Simulation summary

r2SCAN+rVV10 gives BaTiO3 perovskite with 1 Ba→K and 1 Ti→Nb substitutions per 8 formula units (stress-free SQS, one configuration, sp. gr. Cm, pseudocubic c ≥ b ≥ a) (remark: not checked against measurements; includes local shifts around the defects) a mean Ti polar displacement ⟨u_a⟩ of 0.106 angstrom, a mean polar displacement Δ_Ti along b of 0.106 angstrom and an average polar shift of Ti in the c direction of 0.108 angstrom.
PBEsol gives Ruddlesden-Popper Sr4Ti3O10 with 4 Sr replaced by Ba per 2 formula units (lowest arrangement found, stress-free, space group Fmm2, the ideal Ruddlesden-Popper cell's axes a ≤ b) (remark: not checked against measurements; functionals disagree on whether it's polar; includes local shifts around the defects) a mean Ti polar displacement ⟨u_a⟩ of 0.048 angstrom, a mean polar displacement Δ_Ti along b of 0.048 angstrom and an average polar shift of Ti in the c direction of 0.000 angstrom.
PBEsol predicts that rutile TiO2 with 1 Nd for Ti and 1 interstitial H in 16 formula units (lowest arrangement found, stress-free, space group P1, the ideal rutile cell's axes a ≤ b) (remark: not checked against measurements; the rutile cell is partly reconstructed; the rutile cell can't hold a distortion that may lower it; undoped rutile TiO2 comes out much too soft; includes local shifts around the defects) has a mean Ti polar displacement ⟨u_a⟩ of 0.009 angstrom, a mean polar displacement Δ_Ti along b of 0.032 angstrom and an average polar shift of Ti in the c direction of 0.046 angstrom.
PBEsol gives perovskite SrTiO3:Na,Nb (1 Na_Sr + 1 Nb_Ti per 8 f.u.) (stress-free SQS, one configuration, sp. gr. Cm, pseudocubic c ≥ b ≥ a) (remark: not checked against measurements; omits the quantum motion that keeps real SrTiO3 non-polar; includes local shifts around the defects) a mean Ti polar displacement ⟨u_a⟩ of 0.071 angstrom, a mean polar displacement Δ_Ti along b of 0.063 angstrom and an average polar shift of Ti in the c direction of 0.063 angstrom.
PBEsol predicts that an anatase TiO2 supercell of 16 formula units with 1 Ga and 1 Sb substituting for Ti (minimum-energy configuration among those sampled, fully optimized, Pm symmetry, axes as in undistorted anatase, ordered a ≤ b) (remark: not checked against measurements; includes local shifts around the defects) has a mean Ti polar displacement ⟨u_a⟩ of 0.000 angstrom, a mean polar displacement Δ_Ti along b of 0.005 angstrom, an average polar shift of Ti in the c direction of 0.008 angstrom and an ionic polarization calculated from formal charges of 0.9 μC cm⁻².
LDA predicts that perovskite CaTiO3 with 1 La and 1 K for Ca per 8 formula units (lowest arrangement found, stress-free, space group R3, pseudocubic axes a ≤ b ≤ c) (remark: not checked against measurements; the perovskite cell's tilts and polarity may come from its cation order; includes local shifts around the defects) has a mean Ti polar displacement ⟨u_a⟩ of 0.073 angstrom, a mean polar displacement Δ_Ti along b of 0.073 angstrom and an average polar shift of Ti in the c direction of 0.073 angstrom.
LDA predicts that a (111) superlattice of perovskite BaTiO3 and CaTiO3 (3 and 1 cation planes in turn, stress-free, space group P1, pseudocubic axes a ≤ b ≤ c) (remark: not checked against measurements) has a mean Ti polar displacement ⟨u_a⟩ of 0.014 angstrom, a mean polar displacement Δ_Ti along b of 0.036 angstrom and an average polar shift of Ti in the c direction of 0.154 angstrom.
PBEsol predicts that perovskite CaTiO3 with 2 K on the Ca site and 1 O vacancy in 8 formula units (min-energy config. found, stress = 0, SG Pm, axes a_pc ≤ b_pc ≤ c_pc) (remark: not checked against measurements; the perovskite cell's tilts and polarity may come from its cation order; includes local shifts around the defects) has a mean Ti polar displacement ⟨u_a⟩ of 0.000 angstrom, a mean polar displacement Δ_Ti along b of 0.017 angstrom and an average polar shift of Ti in the c direction of 0.083 angstrom.
r2SCAN+rVV10 predicts that CaTiO3 perovskite with 1 Ca→K and 1 Ti→Nb substitutions per 8 formula units (single SQS, zero stress, space group P1, pseudocubic axes with a ≤ b ≤ c) (remark: not checked against measurements; the perovskite cell's tilts and polarity may come from its cation order; includes local shifts around the defects) has a mean Ti polar displacement ⟨u_a⟩ of 0.020 angstrom, a mean polar displacement Δ_Ti along b of 0.035 angstrom and an average polar shift of Ti in the c direction of 0.072 angstrom.
PBEsol gives Ruddlesden-Popper Sr4Ti3O10 with 1 Sr replaced by Ba per 2 formula units (stress-free, space group Amm2, the ideal Ruddlesden-Popper cell's axes a ≤ b) (remark: not checked against measurements; includes local shifts around the defects) a mean Ti polar displacement ⟨u_a⟩ of 0.000 angstrom, a mean polar displacement Δ_Ti along b of 0.000 angstrom, an average polar shift of Ti in the c direction of 0.002 angstrom and an ionic polarization calculated from formal charges of 0.5 μC cm⁻².
LDA gives (La, Cl) co-doped anatase TiO2 (1 La_Ti + 1 Cl_O in 16 f.u.) (stress-free P1 structure, lowest-energy arrangement identified, parent anatase axes, a ≤ b) (remark: not checked against measurements; includes local shifts around the defects) a mean Ti polar displacement ⟨u_a⟩ of 0.020 angstrom, a mean polar displacement Δ_Ti along b of 0.025 angstrom and an average polar shift of Ti in the c direction of 0.018 angstrom.
LDA predicts that (Al, Mo) co-doped rutile TiO2 with 2 Al and 1 Mo on Ti sites in 8 formula units (lowest-energy ordering found, stress-free Imm2 structure, ideal rutile setting with a ≤ b) (remark: not checked against measurements; functionals give different space groups; undoped rutile TiO2 comes out much too soft; includes local shifts around the defects) has a mean Ti polar displacement ⟨u_a⟩ of 0.018 angstrom and a mean polar displacement Δ_Ti along b of 0.018 angstrom.